DFT results

gaseous TiCl3(O2CH), name: trichloro(formato)titanium; ωB97M-V without VV10//ωB97X-D3(BJ) (remark: not checked against measurements); mean static electronic polarizability ⟨α⟩: 14.3 Å^3
gas-phase oxygen transfer Ru(tmm)(CO)2 + N2O → RuO(tmm)(CO)2 + N2, tmm: trimethylenemethane; PBE0-D3(BJ)//ωB97X-D3(BJ) (remark: the same calculation in ωB97M-V missed its lab check on activation energies); activation enthalpy ΔH‡ at 298 K for the triplet pathway from isolated reactants: 181.1 kJ mol⁻¹
amorphous In-Ga-Zn oxide (In:Ga:Zn = 1:2:1), O atom (bonded to 3 In and 1 Ga at 2.04 to 2.22 Å), defect-free, quenched sample 4; LAK on r2SCAN geometries (remark: such values missed their lab check; a learned potential made the glass); nuclear quadrupole coupling constant C_Q of ¹⁷O: 1.41 MHz
α-Al2O3 (space group R-3c, No. 167), antimony dopant on an aluminum site, net charge -2, off-centre Sb in the optimised geometry; PBEsol; d(Sb–O) for the 3 closest O neighboring Sb or its starting site: 2.09 Å; k_stretch(Sb–O) for the 3 nearest O neighbouring Sb or its starting site: 10.8 eV/Å²; interatomic distance between Sb and the 4th through 6th closest of the oxygen atoms adjacent to it or to its unrelaxed position: 2.75 Å; Sb–O stretching force constant for the 4th to 6th nearest O among the neighbors of Sb and of its initial site: 2.2 eV/Å²
Si-terminated hexagonal MoSi2(10-11) with adsorbed SiBr2Cl2; detailed balance with unit sticking on optB88-vdW//rev-vdW-DF2 (remark: the same calculation in rev-vdW-DF2 missed its lab check on binding energies); lg(k_des/s⁻¹) at T = 200 °C: 11.0; lg(k_des/s⁻¹) at T = 300 °C: 11.9; lg(k_des/s⁻¹) at T = 400 °C: 12.6
freestanding (0001)-oriented film of wurtzite ZnO (P63mc, 2 cation layers thick), 2×2 cell, with 1 × (O²⁻ added on the positive face and O²⁻ taken off on the negative face) per 36 Å² cell, faces named by its polarization as cut; r2SCAN+rVV10 (remark: not checked against measurements; the film left that phase as it relaxed, and what it became depends on the search; the phase may yet survive in DFT); average bond distance in metal layer 1 counting from the positively polarised surface: 1.899 Å; average bond distance in metal layer 2 counting from the positively polarised surface: 1.899 Å
Ru interstitial in hydrogenated amorphous silicon nitride (a-SiN:H, 20 at.% H), q = 0, mean over supercells; r2SCAN (remark: the glass is a bond-switching model); Bader net charge qB of Ru at the initial site of the migration path: -0.16 e; net magnetic moment (spin) before the hop: 0 μB; d_min(Ru–X), X = any atom, migration initial state: 1.61 Å; strain energy of the amorphous host at the initial state of the hop: 5.12 eV
H interstitial in an amorphous In-Ga mixed oxide (In:Ga = 2:1 by moles of metal), charge state q = +1, hydroxyl with r(O–In) = 2.13, 2.16 Å and r(H···O) = 1.84 Å to the next O; r2SCAN (remark: a learned potential made the glass; this method's wavenumbers just missed their lab check); harmonic O–H stretch wavenumber: 3322 cm-1; O–H bond distance: 0.985 Å; net atomic charge of H from Bader analysis: 0.59 e
lone Cu adatom on the Co-alloyed Ru(0001) surface, with Co in 25% of top-layer sites; transition-state theory on PBEsol (remark: not checked against measurements; the added element's arrangement is assumed); surface-diffusion hop rate per path, lowest-barrier direction, 25 °C: 9e+08 s⁻¹; surface-diffusion hop rate per path, lowest-barrier direction, 100 °C: 4.3e+09 s⁻¹; surface-diffusion hop rate per path, lowest-barrier direction, 250 °C: 2.5e+10 s⁻¹; surface-diffusion hop rate per path, lowest-barrier direction, 400 °C: 6.7e+10 s⁻¹
4H-SiC (space group P6_3mc, No. 186), hydrogen–boron defect pair (H_{i}–B_{Si}), 4H polytype, charge -1, spin 1/2, on the hexagonal site of Si, about C3v symmetry, nucleus: C with 1 H at 1.09 Å and 3 Si at 1.85 Å, 2.8 Å from the atom with the most spin; DD-PBE0 on HSE06 geometries; ¹³C isotropic hyperfine parameter a_iso: 27.6 MHz; dipolar ¹³C hyperfine coupling constant T (A∥ = a_iso + 2T): 3.23 MHz; ∫(ρ↑ − ρ↓) dV over the atom's Voronoi cell: 0.025 electrons
Si2N2O (space group Cmc21), Al on Si's site, charge 0, spin 1/2, about C1 symmetry, nucleus: O with 2 Si at 1.61 to 1.64 Å, 2.64 Å from the atom with the most spin; HSE06; local p-channel spin population (PAW-sphere projection): 0.022 electrons
gaseous Ru(MeCp)H, name: hydrido(methylcyclopentadienyl)ruthenium; ωB97X-D3(BJ); shortest centre–ligand Ru–C bond distance: 2.069 Å; longest center-to-ligand Ru–C distance: 2.209 Å; Ru–H interatomic distance (central atom to ligand): 1.661 Å; H-Ru-MeCp angle: 132 degrees
wurtzite GaN, magnesium dopant on a gallium site, defect charge -1, concentration 1e20 cm⁻³, carrier-phonon scattering not included; PBEsol (partly with r2SCAN force constants) + T-matrix and Boltzmann transport (remark: the same calculation in r2SCAN missed its lab check on dopants that give free carriers; the defect's scattering is probably a little low); average phonon-defect scattering rate at 1 THz: 0.042 ns⁻¹; average phonon-defect scattering rate at 1.5 THz: 0.20 ns⁻¹; average phonon-defect scattering rate at 2 THz: 0.61 ns⁻¹; average phonon-defect scattering rate at 3 THz: 2.9 ns⁻¹; average phonon-defect scattering rate at 4 THz: 9.3 ns⁻¹; average phonon-defect scattering rate at 6 THz: 36 ns⁻¹
a-SiO2 with OH coverage of 4.1 nm⁻², Si atom (in Cl4HOSi2; bonded to O, Cl and Si, and to O of the surface) of the adsorbed product of the step O-Si(SiCl3)Cl2* + H2O → O-Si(SiCl3)Cl(OH)* + HCl (earlier: Si2Cl6 binds at O-H and loses Cl as HCl; SiCl3 = trichlorosilyl), adsorbed at an areal density of 0.69/nm²; PBEsol ΔSCF on r2SCAN+rVV10 geometries (remark: not checked against measurements; one small patch, and a learned potential made the glass; the surface is metastable, as it has a lower form; the product may have lower forms); Si 2p3/2 XPS chemical shift referenced to the Si atom bonded to Si and 3 Cl in the free Si2Cl6 molecule: -1.16 eV
gaseous FeCl(CO)2, name: dicarbonylchloroiron; ωB97M-V without VV10//ωB97X-D3(BJ) (remark: a ground state's spin is unsure); dipole moment: 4.32 D
one H atom captured in an O vacancy in a-InGaZnO_x (In:Ga:Zn = 2:1:2), mean across sites; HSE06 (relaxed in HSE06) + transition-state theory with r2SCAN prefactors (remark: a learned potential made the glass; not checked against measurements; in r2SCAN it would probably ionise first at some sites); log10 k_hop(100 °C) in s⁻¹, minimum-Ea transfer of H from a metal cation to a lattice oxygen giving OH, charge state +1: -2.8; log10 k_hop(250 °C) in s⁻¹, minimum-Ea transfer of H from a metal cation to a lattice oxygen giving OH, charge state +1: 1.7; log10 k_hop(400 °C) in s⁻¹, minimum-Ea transfer of H from a metal cation to a lattice oxygen giving OH, charge state +1: 4.3
m-phase HfO2 with P21/c symmetry, epitaxial constraint: polar phase (011), biaxial strain -2%, orientation chosen by lowest energy for this phase; r2SCAN+rVV10; mean Bader net atomic charge on hafnium: 2.73 e; mean Bader net atomic charge on oxygen: -1.37 e
amorphous InGaZnO4 (a-InGaZnO4), O atom (bonded to 1 Ga and 2 Zn; 3.32 Å from the defect) at an O vacancy holding one H (charge +1; as H on metal; the missing O was bonded to 1 In, 2 Ga and 1 Zn; nearest metals Ga at 1.8 Å, Zn at 2.1 Å, In at 2.3 Å, Ga at 2.3 Å and Ga at 3.4 Å); LAK on r2SCAN geometries (remark: such values missed their lab check; a learned potential made the glass); nuclear quadrupole coupling constant C_Q of ¹⁷O: -4.18 MHz
Hf-site Rh in amorphous Hf41Si11N48, mean value over the sites sampled; r2SCAN (remark: not checked against measurements; a learned potential made the glass); energy of substitution with Rh and Hf chemical potentials taken from the bulk elements: 2.36 eV
HfN (space group Fm-3m), interstitial O, most stable site, O next to 4 Hf and 4 N, O taken from O2 gas; PBEsol on rescaled r2SCAN geometries (remark: not checked against measurements); energy of solution ΔE_sol (ZPE not included): -0.33 eV; solution energy with zero-point vibrational energy (ZPVE) evaluated at the r2SCAN level: -0.25 eV
zinc-blende GaP (space group F-43m), O on P's site; r2SCAN with HSE06 band edges (remark: this method missed its lab check on levels); ZPL energy for hole capture by the 0 charge state: 1.29 eV; reorganization energy for hole capture by the q = 0 defect: 0.31 eV; mean phonon energy of the q → q + 1 hole-capture transition with q = 0: 20 meV; lower bound on the Huang–Rhys factor S for hole capture in charge state 0: 15.4; classical NMP hole-capture barrier (initial charge state 0): 0.78 eV; luminescence band width at room temperature for capture of a hole by the defect with charge 0: 0.30 eV
Cu2O (space group Pn-3m), Mg on Cu's site, in its lowest form at each charge; r2SCAN (remark: not checked against measurements); transition level ε(+1/0) measured from the VBM: 0.59 eV; pressure dependence of the (+1/0) level above EV, d(ET − EV)/dP: 10 meV/GPa; pressure coefficient of the depth of the (+1/0) charge transition level below the conduction band edge: 8 meV/GPa
RuSi(110) (CsCl type, Ru/Si-terminated): cyclo[CH(SiH2)CHCHCHCH]* → cyclo[CH(SiH)CHCHCHCH]* + H*; RPBE//rev-vdW-DF2; ETS − EIS, with the adsorbed reactant as initial state: 0.53 eV
Rh2Si (space group Pnma), interstitial C; PBEsol (remark: not checked against measurements); defect formation energy relative to the lowest-energy C site at the Rh-rich limit where a native defect becomes spontaneous: 1.67 eV; defect formation energy relative to the lowest-energy C site at the Si-rich limit where a native defect becomes spontaneous: 0.03 eV; defect formation energy relative to the lowest-energy C site, with chemical potentials halfway between their extremes: 0.29 eV